DFT results

## amorphous In-Zn oxide (In:Zn = 5:1), O atom (bonded to 4 In; 2.78 Å from the defect) at an O vacancy holding two H (charge 0; as two H on metals; the missing O was bonded to 2 In and 1 Zn; nearest metals Zn at 2.0 Å, In at 2.2 Å, In at 2.5 Å, Zn at 2.7 Å and In at 3.5 Å)
r²SCAN results
remark: such values missed their lab check; a learned potential made the glass; includes a lasting rearrangement of the glass
¹⁷O quadrupole coupling constant (C_Q): 2.15 MHz
quadrupole asymmetry parameter η: 0.38

## a-In-Zn-O (cation ratio In:Zn = 2:1), In atom (bonded to 5 O; to 6 O without the defect; 2.40 Å from the defect) at an O vacancy (charge +2; the missing O was bonded to 3 In and 1 Zn; nearest metals Zn at 2.0 Å, In at 2.4 Å, In at 2.5 Å, In at 2.6 Å and In at 3.3 Å)
LAK on r2SCAN geometries results
remark: such values missed their lab check, which had only other elements; a learned potential made the glass
nuclear quadrupole interaction constant C_Q(¹¹⁵In): 180 MHz

## bare W(110), surface W atom (bonded to 10 W, and to Cl and Ti of the adsorbate; level with the adsorbate-free surface's top heavy atom; one of 4 alike) beside intact adsorbed TiCl4, coverage 0.88 per nm²
r2SCAN on r2SCAN+rVV10 geometries results
remark: at best metastable, as a reacted form is lower
atoms-in-molecules (AIM) charge on W in the ground state: 0.08 e
net Bader charge of the core-ionized tungsten atom, core-hole charge included: -0.52 e
spread of the W 4f7/2 initial-state shifts across like atoms (highest minus lowest): 0.18 eV

## AlSb (F-43m) with Ge on 1.56% of the Sb sites (2.7×10²⁰ cm⁻³), periodic array of neutral dopants, at the undoped r2SCAN+rVV10 lattice, no spin-orbit coupling
LAK on r2SCAN geometries results
remark: the same calculation in HSE06 missed its lab check
hole optical mass from rigid-band filling of the pure host to the same carrier concentration: 0.405 m_0
rigid-band unscreened plasma energy of the pristine host at equal hole density: 0.954 eV

## Ru(0001) with hcp-site O at one-quarter-monolayer coverage in a (2×2) arrangement, band of the antisymmetric deformation of CH3 bonded to C (2 modes per cell) at the reacting site after the step Pt(MeCp)Me3 → Pt(MeCp)Me2* + Me*, 1.0 nm² per periodic cell
rev-vdW-DF2 results
remark: such values missed their lab check in r2SCAN+rVV10; the product may have lower forms
harmonic band position averaged over modes with intensities as weights: 1433 cm^-1

## α-In2Se3-prototype monolayer AlGaS2Se (top to bottom S-Ga-Se-Al-S), the polar form is the one with its fourfold metal below, lowest form kept from a search in a 1×2 cell, on the polar form's lattice, space group P3m1
r2SCAN+rVV10 results
remark: not checked against measurements; only roughly relaxed, and may have returned to the polar or another known form
energy relative to the polar phase: -342.00 meV per 5-atom cell
magnitude of the potential step across it: 1.80 V
distance between the top and bottom atomic planes: 6.01 Å

## a-Ga-Zn-O (cation ratio Ga:Zn = 2:1), O atom (bonded to 3 Ga; 3.32 Å from the defect) at interstitial H (charge -1; as H on metal; nearest metals Ga at 1.5 Å, Ga at 3.3 Å, Zn at 3.3 Å, Ga at 3.3 Å and Ga at 3.4 Å)
r²SCAN results
remark: such values missed their lab check; a learned potential made the glass; usually not the lowest form at this charge; includes a lasting rearrangement of the glass
¹⁷O quadrupole coupling constant (C_Q): 5.06 MHz
quadrupole asymmetry parameter η: 0.55

## Ni_ad on free-standing puckered single-layer GeS
HSE06 results
remark: the defect holds the carrier little better than the perfect sheet does; an unsure charge correction; such values missed their lab check
(−/2−) CTL above the VBM: 2.57 eV
(−/2−) CTL below the CBM: -0.11 eV
charge-state transition energy E(-1/-2) on the absolute vacuum scale: -3.02 eV

## the aqueous cleavage of the Ge-O bond of Ge(OGeH3)(OH)2-OGeH3 (a cluster model of GeO2) by acid hydrolysis with H3O⁺, 3 further explicit waters, etchant at 1 mol/L, associative path
ωB97M-V/SMD//B3LYP-D4 results
remark: this method missed its lab check; probably too high, as the hydronium must stay beside the bond
ΔE‡_elec(gas) contribution to ΔG‡ (25 °C): -87.6 kJ mol⁻¹
implicit-solvent correction to the activation free energy at 25 °C: 55.4 kJ mol⁻¹
zero-point energy contribution to the Gibbs free energy of activation at 25 °C: 15.3 kJ mol⁻¹
thermal enthalpy contribution to the Gibbs free energy of activation at 25 °C: -7.8 kJ mol⁻¹
-TΔS term in the Gibbs free energy barrier at 25 °C: 72.1 kJ mol⁻¹

## magnesium cadmium telluride (Mg3CdTe4) (P-43m, #215), B_{i}, chemically ordered alloy
HSE06 results
remark: a lower state may be missing; a further charge may be stable; this method missed its lab check
max. stable charge state q: 3 e
lowest stable charge state: -1 e

## substitutional La on the W site in amorphous W2C, arithmetic mean over sites
PBEsol on r2SCAN geometries results
remark: not checked against measurements; a learned potential made the glass
E_f of the substitutional defect relative to bulk La and bulk W: 1.11 eV

## monoclinic ZrO2 (P21/c, #14), (Ti_{Zr} + Hf_{Zr}) complex, charge -1, spin 1/2, about C1 symmetry, nucleus: O with 1 Ti at 2.03 Å and 2 Zr at 2.04 to 2.11 Å, 2.03 Å from the atom with the most spin
HSE06 results
isotropic hyperfine parameter a for ¹⁷O: 4.50 MHz
anisotropic ¹⁷O hyperfine coupling constant b (A∥ = a + 2b): -1.79 MHz
e²qQ/h for ¹⁷O: -1.14 MHz
η: 0.60
net spin within the atom's Voronoi cell: 0.012 electrons
PAW-sphere s spin population of the atom: -0.001 electrons

## lone Sb adatom at a square-microfaceted A step on Co(0001)
r2SCAN+rVV10 results
adsorption energy difference between the foot of the step and the terrace (step minus terrace, negative if the step is favored): -0.746 eV

## bare TiN(100) surface, Ti atom (bonded to 4 Br, and to N of the surface) of intact adsorbed TiBr4, coverage = 0.86/nm2
r2SCAN on r2SCAN+rVV10 geometries results
atoms-in-molecules (AIM) charge on Ti in the ground state: 1.66 e
net Bader charge of the core-ionized titanium atom, core-hole charge included: 1.30 e
extra electrons in the adsorbate's Bader volumes with the core hole relative to the ground state (overestimate of charge transfer): 1.27

## amorphous Si2N2O surface bearing 1.7 NH2 groups, 3.4 OH groups and 3.4 NH groups per square nanometer, etch step (*NH)2(*O)Si(OH) + HF(g) + H2O(g) → (*NH)(*O)SiF(OH) + *NH2 + H2O(g) (HF breaking the Si-N back bond, with H2O as the proton's relay), reacting Si: initial d(Si-O) = 1.62, 1.66 Å, d(Si-N) = 1.70, 1.73 Å, 1.73 Å bond broken, 1.18 nm² supercell
transition-state theory on r2SCAN+rVV10 results
remark: this method missed its lab check on barriers; a higher saddle may lie on the way; its edge-sharing tetrahedra may be unusually reactive; one patch of a glass that a learned potential made; one site of one small amorphous model; the surface is metastable, as it has a lower form
base-10 logarithm of the first-order rate constant in s⁻¹ for reaction of the adsorbed reactant at 25 °C: -10.3
base-10 logarithm of the first-order rate constant in s⁻¹ for reaction of the adsorbed reactant at 250 °C: -1.4
base-10 logarithm of the first-order rate constant in s⁻¹ for reaction of the adsorbed reactant at 600 °C: 3.3

## the gas-phase protolysis Rh(EtCp)(cod) + HI → Rh(cod)I + EtCpH, EtCpH: 1-ethylcyclopentadiene, cod: 1,5-cyclooctadiene
PBE0-D3(BJ)//ωB97X-D3(BJ) results
remark: the same calculation in ωB97M-V missed its lab check on activation energies; the saddle lies below the separated products
enthalpic barrier at 298 K from infinitely separated reactants along the singlet reaction path: 20.6 kJ mol⁻¹

## monoclinic As2Se3, Li_{As}, Wyckoff site 4e with 3 Se neighbors at an average distance of 2.42 Å, chemical potentials set to those of the pure elements
rev-vdW-DF2 with HSE06 band edges results
remark: not checked against measurements
energy of defect formation with the Fermi level at the gap centre: -0.62 eV
stable charge state q at midgap E_F: 0.00 e

## H-passivated Si(100)-2×1 surface made up of H–Si–Si–H dimers, band of the rock of CH3 bonded to O (4 modes per cell) at the reacting site after the step Si-H* + SiPh(OMe)3 → Si-SiPh(OMe)2* + MeOH, 1.2 nm² per periodic cell
rev-vdW-DF2 results
remark: not checked against measurements; the product may have lower forms
IR band intensity per simulation cell (electric field along the surface normal): 0.7 km/mol

## otherwise unpassivated AlAs(110) surface, reaction AsH2C(CH3)3(g) + Cl* → AsHC(CH3)3* + HCl(g) (exchange with a surface group; the molecule's H atom bonds to the surface group's Cl atom, and the rest of the molecule stays on the surface) at a surface Al atom, H* on an As next to the site, 1.36 nm² cell
HSE06-D3(BJ)//r2SCAN+rVV10 results
remark: not checked against measurements
pre-reaction adsorption energy, negative when bound: -1.45 eV
ΔE_rxn from the separated reactants to the separated products: 1.08 eV

## t-ZrO2:Er (P42/nmc) with 6.25% Er on the cation sublattice and 1.56% charge-compensating V_O on the O sublattice, ε_xx = ε_yy = 0% referred to the polar phase's (111) plane, this phase's own lowest-energy orientation, one SQS realization, Zr30Er2O63
LDA results
remark: the same calculation in r2SCAN+rVV10 missed its lab check
total energy difference with respect to the Pca2_1 ferroelectric film: -17.6 meV per formula unit

## hydroxylated anatase TiO2(001) surface (4.7 terminal OH/nm²), intact adsorbed H2O2, coverage = 0.78/nm2
r2SCAN on r2SCAN+rVV10 geometries results
remark: the real surface's full reconstruction is left out
adsorbate-induced VL shift vs. the surface before adsorption: -0.07 eV

## 4H-SiC (P63mc, #186), (C_{i} + Ti_{Si}) complex, 4H polytype, charge -1, Cs symmetry, local vibrational mode: the 2nd highest of 3, an asymmetric Si-C-Ti stretch
HSE06 at r2SCAN's lattice results
remark: may lie within the host's longitudinal optical band
harmonic frequency ω: 1006 cm^-1

## α-cristobalite SiO2(101) slab bearing 4.9 single silanols (≡Si-OH) per square nanometer of surface, band of the symmetric C-H stretch of CH3 bonded to O (3 modes per cell) at the reacting site after the step Hf-O-H* + Ti(OMe)4 → Hf-O-Ti(OMe)3* + MeOH (earlier: HfCl4 binds at O-H and loses Cl as HCl, then H2O replaces the grafted group's Cl with OH, releasing HCl (three times)), 1.6 nm² per periodic cell
r2SCAN+rVV10 results
remark: not checked against measurements; the product may have lower forms
IR band intensity per simulation cell (electric field along the surface normal): 63 km/mol

## Ni(EtCp) adsorbed on Al-terminated Ni2Al3(10-11)
optB88-vdW//rev-vdW-DF2 results
remark: the same calculation in rev-vdW-DF2 missed its lab check
formation energy relative to Ni(s), CH4(g) and H2(g): 4.44 eV